DFT results

formula	symmetry	case	theory	remark	result	experiment
Ta2CrRu	P4/mmm, No. 123	-	BEEF-vdW	-	lowest optical phonon at the zone centre (negative if imaginary) 98.93 cm⁻¹	-
PN2Br5	P1, No. 1	-	BEEF-vdW	doubtful	hole mass (harmonic mean over directions) 7.460 m_e	-
NaLiSc2Se4	I-4, No. 82	-	DFT (PBEsol)	-	bulk modulus 29 GPa	-
TaTiSi	Fmmm, No. 69	at the lattice parameters of HfTiSi	DFT (PBEsol)	-	density of states within about 0.2 eV of the Fermi level 0.720 states/eV per atom; Drude plasma energy (mean over directions) 3.420 eV; resistivity times mean free path, ρλ (mean over directions) 14.40 10⁻¹⁶ Ω m²	-
Sr2HfS4	Pbam	-	r2SCAN meta-GGA	-	longest distance from S to its first shell of neighbours 2.636 Å	-
cyanogen	Pbca, No. 61	pressurized to 1 GPa	rVV10	-	lowest optical phonon at the zone centre (negative if imaginary) 55.57 cm⁻¹	-
InLaAg2	Fm-3m, No. 225	-	r2SCAN meta-GGA	-	formation energy -0.40 eV/atom	-
BeMgZn2Te4	P-42m	-	r2SCAN0	-	volume 28.0 Å³/atom	-
SrScPd2Al	I-4m2	-	LAK	-	volume 22.8 Å³/atom	-
KNaHfF6	P312	-	r2SCAN meta-GGA	-	lowest optical phonon at the zone centre (negative if imaginary) 67.38 cm⁻¹; mean electronic relative permittivity 1.861; long-wavelength refractive index (mean over directions) 1.364; birefringence (extraordinary less ordinary index) -0.018	-
Zn2F3I	Cm	-	r2SCAN+D3(BJ)	without LO-TO splitting	highest zone-center phonon 487 cm-1	-
MgCu2Se2	R-3m, No. 166	-	r2SCAN meta-GGA	-	hole mass (harmonic mean over directions) 0.554 m_e	-
Li2TeI6	P-31m	-	r2SCAN+rVV10	doubtful	electron effective mass 0.60 m_e	-
HfIrRhIn	I-4m2, No. 119	-	HSE06 hybrid DFT	-	density of states within about 0.2 eV of the Fermi level 0.193 states/eV per atom; mean Fermi velocity 9.509 10⁵ m/s	-
CsPbBr3	I4/mcm	+0.8% biaxial strain in the (110) plane	r2SCAN meta-GGA	-	lattice constant a 8.237 Å; lattice constant c 12.15 Å; density 4.673 g/cm³; mean distance to the nearest neighbour 3.153 Å; shortest distance from Pb to its first shell of neighbours 2.988 Å; longest distance from Pb to its first shell of neighbours 3.037 Å	unstrained CsPbBr3 (orthorhombic, Pnma): density 4.87 g/cm³ (300 K)
half-Heusler VCoSn	F-43m, No. 216	-	HSE06 hybrid DFT	-	calculated band gap 1.35 eV	-